Calculated properties

## Ga2 Se1 Si1 in No. 122, (100)-plane biaxial strain: +1%, cell clamped out of plane
PBEsol results
remark: doubtful
mean electronic relative permittivity: 13.46
long-wavelength refractive index (mean over directions): 3.669

## Mg1 Pb1 S6 Sn4 in No. 10
MACE-MPA-0 (machine-learned potential) results
elastic Debye temperature: 239.1 K

## Al6 Cu1 Pt4 Rh1 in No. 139
revTPSS results
density of states within about 0.4 eV of the Fermi level: 0.335 states/eV per atom

## MgZr3N in Pmmm, -1.2% uniaxial strain along [100]
HSE06 results
calculated band gap: 0.00 eV

## rubidium hydrosulfide in No. 63, (001) biaxial strain, ε = +2%
RS-DDH results
calculated smallest direct gap: 5.704 eV

## Ga1 In1 S3 in No. 36
rVV10 results
volume: 23.1 Å³ per atom

## Ag3 Au1 Ca4 Sb4 in No. 44
r2SCAN results
density: 6.282 g/cm³
mean distance to the nearest neighbour: 2.920 Å
lattice constant a: 4.698 Å
lattice constant b: 16.18 Å
lattice constant c: 8.124 Å
mean distance from the Sb site to its 3 nearest neighbours: 2.711 Å

## Al4 As1 N3 in No. 166
LDA results
density of states within about 0.2 eV of the Fermi level: 0.135 states/eV per atom

## PtCu in Pmmn
PET-OMAD-S (machine-learned potential) results
volume: 13.4 Å³ per atom

## Cd3 Mg3 Se2 Te4 in No. 156, (0001) biaxial strain, ε = -0.5%
RS-DDH results
calculated smallest direct gap: 1.942 eV

## Al1 Pt1 in No. 123
AM05 results
lowest optical phonon at the zone centre (negative if imaginary): 230.7 cm⁻¹

## Ba2CdTeO6 in R-3
r²SCAN+D3(BJ)-ATM results
volume: 14.6 Å³ per atom

## C2 Ge1 Nb4 Zn1 in No. 187
PET-OMat-S (machine-learned potential) results
formation energy: -0.47 eV per atom

## H1 Li1 Pd1 in No. 123
PBEsol results
density of states within about 0.2 eV of the Fermi level: 0.145 states/eV per atom
Drude plasma energy (mean over directions): 5.834 eV
Drude plasma energy (in the basal plane): 6.031 eV
Drude plasma energy (along c): 5.418 eV
resistivity times mean free path, ρλ (mean over directions): 14.25 10⁻¹⁶ Ω m²
resistivity times mean free path, ρλ (in the basal plane): 14.36 10⁻¹⁶ Ω m²

## La1 O6 Pb1 Sr1 Ta1 in No. 8
OFR2 results
formation energy: -2.81 eV per atom

## pyrochlore cadmium pyrotantalate
DD-r²SCANH results
calculated band gap: 4.24 eV
experiment: band gap 3.35 eV